| Crystal | System | Method | Remark | Desorption energy of the etch product [eV] |
|---|---|---|---|---|
| surface-fluorinated α-Al2O3(0001), 15.3 F nm⁻² | reaction Al(OH)* + 2 F* → Al vacancy + AlF2(OH)(g) at a top Al atom (originally bonded to 3 O and 3 F), cell area 1.37 nm² | r2SCAN+rVV10 | not checked against measurements | 5.02 |